rev-vdW-DF2 predicts that SbSe [P-3m1] has a magnetization M of 0.00 μB per atom. Experimentally, GaN (hexagonal, P63mc) has a bulk modulus of 210 GPa (Voigt average of measured single-crystal stiffnesses). r2SCAN predicts that GaN [P6_3mc] has a bulk modulus B_0 of 68 GPa. r2SCAN predicts that Be2AlF7 [R-3] has a magnetization M of 0.00 μB per atom. r²SCAN+rVV10, for the best-conducting or the mean polarisation gives Y3CaTe3I2 [R3m] (remark: above a zero of ε1 at 1.67 eV that is too damped to count) a lowest plasmon resonance energy (max-conductivity or avg. polarization) of 2.16 eV. r2SCAN gives the (001) surface plane of CdNaBS3 [Cc] a surface formation energy of 0.29 J/m2. r²SCAN+rVV10 gives Cs2NaInSb2 [Ibam] (temperature: 300) a maximum directional lattice thermal conductivity at room temperature from the Boltzmann transport equation with r2SCAN of 1.71 W/mK, an isotropic average of the lattice thermal conductivity tensor at room temperature without isotopic disorder (phonon Boltzmann equation, r2SCAN meta-GGA) of 1.20 W/mK, a four-phonon contribution to the total scattering rate of heat-carrying phonons at room temperature (BTE, r2SCAN) of 11.0 %, a phonon MFP at 50% of cumulative κ_L at room temperature from the Boltzmann transport equation with r2SCAN of 25.1 nm, an aa component of the lattice thermal conductivity tensor at room temperature (BTE with r2SCAN force constants) of 1.26 W/mK and a r2SCAN lattice thermal conductivity κ_L in the b direction at room temperature from the phonon Boltzmann equation of 0.61 W/mK. r²SCAN+rVV10 gives Re4TlRb3Se10 [R3] (temperature: 300) a maximum directional lattice thermal conductivity at room temperature from the Boltzmann transport equation with r2SCAN of 0.32 W/mK, an isotropic average of the lattice thermal conductivity tensor at room temperature without isotopic disorder (phonon Boltzmann equation, r2SCAN meta-GGA) of 0.32 W/mK, a four-phonon contribution to the total scattering rate of heat-carrying phonons at room temperature (BTE, r2SCAN) of 13.0 %, a phonon MFP at 50% of cumulative κ_L at room temperature from the Boltzmann transport equation with r2SCAN of 40.8 nm, an aa component of the lattice thermal conductivity tensor at room temperature (BTE with r2SCAN force constants) of 0.32 W/mK and a r2SCAN lattice thermal conductivity κ_L in the b direction at room temperature from the phonon Boltzmann equation of 0.32 W/mK. r²SCAN+rVV10 predicts that Ga2AgLiS4 [I-4] has a shear elastic modulus of 22 GPa and an elastic modulus (E) of 60 GPa. Boltzmann equation in PET-MAD, on a structure that the potential relaxed and DFT didn't gives Al7Be4NaO15 [R3m] (temperature: 300, grain: 20) a direction-averaged κ_L for 20 nm grains at room temperature from the phonon BTE with an MLIP of 4.64 W/mK. r2SCAN predicts that SrCu9Au4 [I4/mcm] has a r2SCAN square-wire resistivity ρ (w = 8 nm, T = 300 K) of 23.7 micro-ohm cm. r²SCAN+rVV10 gives ordered Cs0.25Na0.75GaSb4 [P2_1/m] a magnetization M of 0.00 μB per atom. r2SCAN predicts that the (11-21) surface of V3B7 [P6/m] has a surface formation energy of 2.84 J/m2.